| Crystal | Symmetry | System | lab value | Functional | Result |
|---|---|---|---|---|---|
| orthorhombic CdZr₃N | Cmcm | - | - | r²SCAN | electronic density of states near the Fermi level (within about 0.2 eV) 0.552 states/eV per atom; G_VRH 72.42 GPa; modulus of elasticity (Hill average) 183.3 GPa; Poisson's ratio (Voigt–Reuss–Hill average) 0.266; longitudinal wave velocity of the polycrystalline aggregate 5.598 km/s; v_t (polycrystal) 3.163 km/s |
| cubic TiCu₃ | Pm-3m | in the TiPd₃ lattice | - | GGA-PBEsol | electronic density of states near the Fermi level (within about 0.2 eV) 1.454 states/eV per atom; average Fermi velocity 2.319 10⁵ m/s; near-E_F spin polarization 37.30 %; G_VRH 21.31 GPa; modulus of elasticity (Hill average) 58.61 GPa; elastic modulus C12 73.58 GPa |
| tetragonal Fe₂InSi | P4/mmm | - | - | WC | electronic density of states near the Fermi level (within about 0.2 eV) 0.988 states/eV per atom; average Fermi velocity 2.462 10⁵ m/s; near-E_F spin polarization -50.26 %; maximum local spin moment 0.776 Bohr magnetons |
| orthorhombic Lu₂AlSi₂ | Immm | - | - | SCAN+rVV10 | electronic density of states near the Fermi level (within about 0.2 eV) 0.422 states/eV per atom |
| TaAu5 | Cmmm | - | - | SCAN+rVV10 | electronic density of states near the Fermi level (within about 0.2 eV) 0.598 states/eV per atom |
| In | I4/mmm | - | C11 45.1 GPa (tetragonal, In type), C12 40.06 GPa (bct, single crystal, 300 K), C13 40.5 GPa (single crystal, 293 K), C33 45.15 GPa (bct, single crystal, 300 K) | r²SCAN | electronic density of states near the Fermi level (within about 0.2 eV) 0.444 states/eV per atom; average Fermi velocity 15.57 10⁵ m/s; elastic modulus C11 38.22 GPa; elastic modulus C12 48.48 GPa; elastic modulus C13 42.67 GPa; elastic modulus C33 39.98 GPa |
| orthorhombic MnFe₅PtPd | Amm2 | - | - | PBEsol+SOC | electronic density of states near the Fermi level (within about 0.2 eV) 0.859 states/eV per atom; maximum local spin moment 3.218 Bohr magnetons; maximum absolute site-resolved orbital moment m_orb 0.087 Bohr magnetons |
| LaFe2Pb | P63/mmc | - | - | GGA-PBEsol | electronic density of states near the Fermi level (within about 0.2 eV) 0.930 states/eV per atom; near-E_F spin polarization -23.46 %; maximum local spin moment 1.908 Bohr magnetons; spin-orbit-induced magnetic anisotropy energy (positive for an easy axis) 0.223 meV atom⁻¹; K_u 1.671 MJ/m³; orbital contribution to the magnetic moment of the most magnetic element 0.071 Bohr magnetons |